First-principles data

HSE06 on r2SCAN geometries run on amorphous mixed oxide of indium, gallium and zinc in the atomic proportions 3:2:1, In atom (bonded to 5 O; to 6 O without the defect; 2.26 Å from the defect) at an O vacancy (charge 0; the missing O was bonded to 4 In; nearest metals In at 1.7 Å, In at 2.1 Å, In at 2.1 Å, In at 2.3 Å and Ga at 3.3 Å) (remark: such values missed their lab check, which had only other elements; a learned potential made the glass) finished: ¹¹⁵In quadrupolar coupling constant C_Q = -205 MHz
r2SCAN meta-GGA run on a-InZnO (In:Zn = 5:1), In atom (bonded to 5 O and 1 H; to 5 O without the defect; 2.02 Å from the defect) at an O vacancy holding one H (charge -1; as H on metal; the missing O was bonded to 3 In; nearest metals In at 1.7 Å, In at 2.0 Å, In at 2.3 Å, In at 2.9 Å and Zn at 3.4 Å) (remark: such values missed their lab check, which had only other elements; a learned potential made the glass; the structure isn't a minimum in HSE06; it may ionize in a larger cell; metals trap two of the electrons, and in HSE06 such forms are almost never as stable as charge +1) finished: ¹¹⁵In quadrupolar coupling constant C_Q = -136 MHz, η (EFG) = 0.47
LAK on r2SCAN geometries run on amorphous mixed oxide of indium, gallium and zinc in the atomic proportions 4:1:1, In atom (bonded to 4 O; to 5 O without the defect; 2.47 Å from the defect) at an O vacancy (charge 0; the missing O was bonded to 4 In; nearest metals In at 2.0 Å, In at 2.1 Å, In at 2.5 Å, In at 2.7 Å and Ga at 3.4 Å) (remark: such values missed their lab check, which had only other elements; a learned potential made the glass) finished: ¹¹⁵In quadrupolar coupling constant C_Q = -260 MHz
r2SCAN with semicore states run on amorphous mixed oxide of indium, gallium and zinc in the atomic proportions 10:1:1, In atom (bonded to 6 O at 2.12 to 2.19 Å), defect-free, quenched sample 6 (remark: such values missed their lab check, which had only other elements; a learned potential made the glass) finished: ¹¹⁵In quadrupolar coupling constant C_Q = 97 MHz
LAK on r2SCAN geometries run on InGaZnO4 quenched into the amorphous state at 3 K ps⁻¹, In atom (bonded to 6 O; 3.19 Å from the defect) at an O vacancy with one H 2.4 Å away (charge -1; as H on metal; the missing O was bonded to 2 Ga and 1 Zn; the metals nearest to the vacant site are Zn at 1.4 Å, Ga at 1.4 Å, Ga at 2.0 Å, Zn at 3.4 Å and Zn at 3.7 Å) (remark: such values missed their lab check, which had only other elements; a learned potential made the glass; it may ionize in a larger cell; metals trap two of the electrons, and in HSE06 such forms are almost never as stable as charge +1) finished: ¹¹⁵In quadrupolar coupling constant C_Q = -125 MHz
LAK on r2SCAN geometries run on amorphous mixed oxide of indium, gallium and zinc in the atomic proportions 2:3:1, In atom (bonded to 6 O at 2.09 to 2.49 Å), defect-free, quenched sample 7 (remark: such values missed their lab check, which had only other elements; a learned potential made the glass) finished: ¹¹⁵In quadrupolar coupling constant C_Q = 239 MHz
LAK on r2SCAN geometries run on a-InZnO (In:Zn = 1:2), In atom (bonded to 5 O at 2.13 to 2.20 Å), defect-free, quenched sample 6 (remark: such values missed their lab check, which had only other elements; a learned potential made the glass) finished: ¹¹⁵In quadrupolar coupling constant C_Q = 246 MHz
LAK on r2SCAN geometries run on amorphous In-Zn oxide (In:Zn = 1:1), In atom (bonded to 5 O and 1 H; to 6 O without the defect; 1.95 Å from the defect) at an O vacancy with one H 4.6 Å away (charge -1; as H on metal; the missing O was bonded to 3 In and 1 Zn; the metals nearest to the vacant site are In at 1.7 Å, In at 2.3 Å, In at 2.5 Å, In at 2.5 Å and Zn at 3.5 Å) (remark: such values missed their lab check, which had only other elements; a learned potential made the glass; it may ionize in a larger cell; metals trap two of the electrons, and in HSE06 such forms are almost never as stable as charge +1) finished: ¹¹⁵In quadrupolar coupling constant C_Q = 111 MHz
r2SCAN meta-GGA run on amorphous In2O3, In atom (neighbours O at 2.11, 2.13, 2.15, 2.19, 2.20 and 2.20 Å; nearest metal In at 3.18 Å; 2.55 Å from the defect) at interstitial H (charge +1; as a hydroxyl; nearest metals In at 2.5 Å, In at 2.6 Å, In at 2.6 Å, In at 3.0 Å and In at 3.4 Å) (remark: such values missed their lab check, which had only other elements; a learned potential made the glass) finished: ¹¹⁵In quadrupolar coupling constant C_Q = 123 MHz, η (EFG) = 0.85
r2SCAN with semicore states run on amorphous In-Ga oxide (In:Ga = 1:1), In atom (bonded to 6 O at 2.05 to 2.49 Å), defect-free, quenched sample 5 (remark: such values missed their lab check, which had only other elements; a learned potential made the glass; the sign means little, as η is near 1) finished: ¹¹⁵In quadrupolar coupling constant C_Q = 150 MHz
r2SCAN meta-GGA run on amorphous mixed oxide of indium, gallium and zinc in the atomic proportions 2:1:1, In atom (bonded to 5 O; 3.30 Å from the defect) at an O vacancy holding one H (charge -1; as H on metal; the missing O was bonded to 1 In, 1 Ga and 1 Zn; nearest metals Ga at 1.5 Å, In at 1.8 Å, Zn at 2.1 Å, In at 3.6 Å and In at 3.6 Å) (remark: such values missed their lab check, which had only other elements; a learned potential made the glass; it may ionize in a larger cell; metals trap two of the electrons, and in HSE06 such forms are almost never as stable as charge +1) finished: ¹¹⁵In quadrupolar coupling constant C_Q = 243 MHz, η (EFG) = 0.23
r2SCAN meta-GGA run on a-InZnO (In:Zn = 1:3), In atom (bonded to 5 O; 3.67 Å from the defect) at an O vacancy holding one H (charge -1; as H on metal; the missing O was bonded to 3 In and 1 Zn; nearest metals Zn at 1.8 Å, In at 1.9 Å, Zn at 2.0 Å, In at 2.8 Å and In at 3.7 Å) (remark: such values missed their lab check, which had only other elements; a learned potential made the glass; it may ionize in a larger cell; metals trap two of the electrons, and in HSE06 such forms are almost never as stable as charge +1; includes a lasting rearrangement of the glass) finished: ¹¹⁵In quadrupolar coupling constant C_Q = 194 MHz, η (EFG) = 0.41
LAK on r2SCAN geometries run on amorphous In-Ga-Zn oxide (In:Ga:Zn = 2:1:2), In atom (bonded to 5 O at 2.06 to 2.23 Å), defect-free, quenched sample 6 (remark: such values missed their lab check, which had only other elements; a learned potential made the glass) finished: ¹¹⁵In quadrupolar coupling constant C_Q = -249 MHz
LAK on r2SCAN geometries run on amorphous In-Ga oxide (In:Ga = 1:5), In atom (bonded to 6 O; 3.61 Å from the defect) at interstitial H (charge -1; as H on metal; nearest metals In at 1.7 Å, Ga at 2.3 Å, Ga at 2.7 Å, Ga at 2.9 Å and Ga at 3.0 Å) (remark: such values missed their lab check, which had only other elements; a learned potential made the glass; usually not the lowest form at this charge; includes a lasting rearrangement of the glass) finished: ¹¹⁵In quadrupolar coupling constant C_Q = -153 MHz
LAK on r2SCAN geometries run on a-InGaO (In:Ga = 2:1), In atom (with a share of the trapped electrons; neighbours O at 2.15, 2.22, 2.23 and 2.55 Å; nearest metal In at 3.05 Å; 1.82 Å from the defect) at an O vacancy with one H 4.3 Å away (charge -1; as H on metal; the missing O was bonded to 2 In and 1 Ga; the metals nearest to the vacant site are In at 1.8 Å, In at 2.0 Å, In at 2.2 Å, In at 2.3 Å and In at 3.8 Å) (remark: such values missed their lab check, which had only other elements; a learned potential made the glass; it may ionize in a larger cell; metals trap two of the electrons, and in HSE06 such forms are almost never as stable as charge +1) finished: ¹¹⁵In quadrupolar coupling constant C_Q = 321 MHz, η (EFG) = 0.70
LAK on r2SCAN geometries run on amorphous In-Zn oxide (In:Zn = 2:1), In atom (bonded to 5 O; to 6 O without the defect; 2.77 Å from the defect) at an O vacancy holding one H (charge +1; as H on metal; the missing O was bonded to 4 In; nearest metals In at 2.1 Å, In at 2.2 Å, In at 2.4 Å, In at 2.8 Å and Zn at 3.7 Å) (remark: such values missed their lab check, which had only other elements; a learned potential made the glass; the structure isn't a minimum in HSE06) finished: ¹¹⁵In quadrupolar coupling constant C_Q = -98 MHz
LAK on r2SCAN geometries run on amorphous mixed oxide of indium, gallium and zinc in the atomic proportions 1:2:1, In atom (bonded to 5 O; 3.58 Å from the defect) at an O vacancy (charge 0; the missing O was bonded to 1 In and 2 Ga; nearest metals Ga at 1.5 Å, Ga at 1.6 Å, In at 2.3 Å, Zn at 2.9 Å and Zn at 2.9 Å) (remark: such values missed their lab check, which had only other elements; a learned potential made the glass) finished: ¹¹⁵In quadrupolar coupling constant C_Q = 274 MHz
LAK on r2SCAN geometries run on a-InGaO (In:Ga = 3:1), In atom (bonded to 5 O and 1 H; to 6 O without the defect; 2.18 Å from the defect) at an O vacancy holding one H (charge +1; as H on metal; the missing O was bonded to 3 In and 1 Ga; nearest metals Ga at 2.0 Å, In at 2.1 Å, In at 2.2 Å, In at 2.4 Å and In at 3.6 Å) (remark: such values missed their lab check, which had only other elements; a learned potential made the glass) finished: ¹¹⁵In quadrupolar coupling constant C_Q = 219 MHz
LAK on r2SCAN geometries run on amorphous mixed oxide of indium, gallium and zinc in the atomic proportions 1:1:4, In atom (bonded to 5 O and 1 H; to 5 O without the defect; 1.88 Å from the defect) at an O vacancy holding one H (charge -1; as H on metal; the missing O was bonded to 1 In and 2 Zn; nearest metals Zn at 1.6 Å, Zn at 1.8 Å, In at 1.8 Å, In at 2.8 Å and Zn at 2.8 Å) (remark: such values missed their lab check, which had only other elements; a learned potential made the glass; metals trap two of the electrons, and in HSE06 such forms are almost never as stable as charge +1) finished: ¹¹⁵In quadrupolar coupling constant C_Q = 244 MHz
LAK on r2SCAN geometries run on a-InGaO (In:Ga = 1:2), In atom (bonded to 5 O at 2.06 to 2.32 Å), defect-free, quenched sample 3 (remark: such values missed their lab check, which had only other elements; a learned potential made the glass) finished: ¹¹⁵In quadrupolar coupling constant C_Q = -129 MHz
r2SCAN meta-GGA run on amorphous mixed oxide of indium, gallium and zinc in the atomic proportions 5:1:6, In atom (bonded to 6 O; 3.74 Å from the defect) at an O vacancy (charge +2; the missing O was bonded to 1 In and 3 Zn; nearest metals Zn at 2.2 Å, In at 2.3 Å, Zn at 2.3 Å, Zn at 2.9 Å and Zn at 3.7 Å) (remark: such values missed their lab check, which had only other elements; a learned potential made the glass; includes a lasting rearrangement of the glass; the sign means little, as η is near 1) finished: ¹¹⁵In quadrupolar coupling constant C_Q = 147 MHz, η (EFG) = 0.99
LAK on r2SCAN geometries run on amorphous mixed oxide of indium, gallium and zinc in the atomic proportions 1:4:1, In atom (bonded to 6 O at 2.06 to 2.45 Å), defect-free, quenched sample 7 (remark: such values missed their lab check, which had only other elements; a learned potential made the glass) finished: ¹¹⁵In quadrupolar coupling constant C_Q = 249 MHz
r2SCAN meta-GGA run on amorphous mixed oxide of indium, gallium and zinc in the atomic proportions 5:1:3, In atom (with a share of the trapped electrons; neighbours O at 2.08, 2.12, 2.17 and 2.59 Å; nearest metal In at 3.03 Å; 1.7 Å from the defect) at an O vacancy (charge 0; the missing O was bonded to 2 In, 1 Ga and 1 Zn; nearest metals In at 1.7 Å, In at 1.9 Å, Zn at 2.6 Å, Ga at 3.2 Å and Ga at 3.3 Å) (remark: such values missed their lab check, which had only other elements; a learned potential made the glass) finished: ¹¹⁵In quadrupolar coupling constant C_Q = 150 MHz, η (EFG) = 0.20
r2SCAN with semicore states run on amorphous mixed oxide of indium, gallium and zinc in the atomic proportions 3:1:1, In atom (bonded to 5 O at 2.09 to 2.29 Å), defect-free, quenched sample 6 (remark: such values missed their lab check, which had only other elements; a learned potential made the glass) finished: ¹¹⁵In quadrupolar coupling constant C_Q = 322 MHz
LAK on r2SCAN geometries run on amorphous In-Zn oxide (In:Zn = 1:5), In atom (with a share of the trapped electrons; neighbours O at 2.18, 2.22 and 2.24 Å; H at 2.45 Å; nearest metal Zn at 2.98 Å; 1.72 Å from the defect) at an O vacancy holding one H (charge -1; as H on metal; the missing O was bonded to 2 In and 1 Zn; nearest metals In at 1.7 Å, Zn at 1.8 Å, In at 2.6 Å, Zn at 2.8 Å and In at 3.0 Å) (remark: such values missed their lab check, which had only other elements; a learned potential made the glass; it may ionize in a larger cell; metals trap two of the electrons, and in HSE06 such forms are almost never as stable as charge +1) finished: ¹¹⁵In quadrupolar coupling constant C_Q = -285 MHz, η (EFG) = 0.42
r2SCAN meta-GGA run on amorphous mixed oxide of indium, gallium and zinc in the atomic proportions 1:3:2, In atom (with a share of the trapped electrons; neighbours O at 2.28, 2.30, 2.31 and 2.40 Å; nearest metal Ga at 2.81 Å; 3.18 Å from the defect) at interstitial H (charge -1; as a hydroxyl; nearest metals Zn at 2.7 Å, Ga at 2.7 Å, Ga at 2.9 Å, In at 2.9 Å and Ga at 3.2 Å) (remark: such values missed their lab check, which had only other elements; a learned potential made the glass; metals trap two of the electrons, and in HSE06 such forms are almost never as stable as charge +1) finished: ¹¹⁵In quadrupolar coupling constant C_Q = -161 MHz, η (EFG) = 0.21
LAK on r2SCAN geometries run on amorphous mixed oxide of indium, gallium and zinc in the atomic proportions 2:1:3, In atom (bonded to 6 O; 3.69 Å from the defect) at interstitial H (charge +1; as a hydroxyl; nearest metals Zn at 2.4 Å, In at 2.5 Å, Zn at 2.7 Å, In at 2.7 Å and Ga at 3.0 Å) (remark: such values missed their lab check, which had only other elements; a learned potential made the glass; includes a lasting rearrangement of the glass) finished: ¹¹⁵In quadrupolar coupling constant C_Q = 212 MHz